Within PET-OMat-S (machine-learned potential), Be2CdS2Se (#36) is found to have an E_f of -0.84 eV atom⁻¹.
SnPbGe2Si8 (P1) was studied in TM (remark: doubtful: it includes the strain energy of another functional's geometry), where its E_f equals 0.13 eV atom⁻¹.
Within vdW-DF-cx, Ta2GaC (#160) (remark: doubtful: it includes the strain energy of another functional's geometry) is found to have an E_f of -0.59 eV atom⁻¹.
Within r2SCAN+D3(BJ), InGeAsS (#156) is found to have an E_f of -0.37 eV atom⁻¹.